Simulation summary

According to r2SCAN on r2SCAN+rVV10 geometries, a surface Ti atom (bonded to 5 O, and to F of the adsorbate; 0.5 Å below the adsorbate-free surface's top heavy atom; one of 2 alike) beside reacted NF3 (split into NO (with O from the slab, with no bond to the surface) and 3 × F (on Ti)) on bare anatase-phase TiO2 (101) substrate (surface coverage 0.86 nm⁻²) (remark: other products may be lower) has a Ti Bader charge (ground state) of 2.35 e, a q_Bader(Ti) with the core hole (hole charge included) of 2.16 e and a difference between the highest and lowest initial-state Ti 2p3/2 shifts of like atoms of 0.14 eV.
At the r2SCAN on r2SCAN+rVV10 geometries level, a surface Ti atom (bonded to 11 Ti, and to Mo and Cl of the adsorbate; 0.3 Å below the adsorbate-free surface's top heavy atom) beside the adsorbed product of the step MoCl5 → MoCl4* + Cl* on bare Ti(0001) (coverage 0.84 per nm²) (remark: the product may have lower forms) shows a Ti Bader charge (ground state) of 0.29 e and a q_Bader(Ti) with the core hole (hole charge included) of -0.37 e.